Within MACE-MPA-0 (machine-learned potential), cubic calcium metagermanate perovskite is found to have a Voigt–Reuss–Hill shear modulus of 116.3 GPa, a Young's modulus E in the Hill approximation of 279.0 GPa, a second-order elastic constant C11 of 276.6 GPa, a second-order elastic constant C12 of 93.41 GPa, a second-order elastic constant C44 of 136.5 GPa and a νH of 0.199. As measured, CaGeO3 (perovskite, Pnma) has a shear modulus of 109 GPa (isotropic aggregate value).
The point defect S_As in CsKAs2P (Fmmm) (on 1 of 12 sublattice sites) was studied in DFT-r2SCAN, where its calculated largest spacing between adjacent energy levels near the Fermi level equals 0.229 eV and its calculated E_LUMO − E_HOMO equals 0.183 eV.
Within DFT-HSE06, Mg substituting for In in Yb2Pd2In (P4/mbm) (1 in 6) (remark: doubtful) is found to have a D(E) averaged from about 0.4 eV below to about 0.4 eV above EF of 0.381 states/eV per atom.
Within DFT-r2SCAN, the point defect Se_Br (5-fold site) in Li2MnBr4 (Cmmm) (on 1 of 16 sublattice sites) is found to have a total spin moment per cell of 19 Bohr magnetons and a highest spin magnetic moment among all atomic sites of 4.602 Bohr magnetons.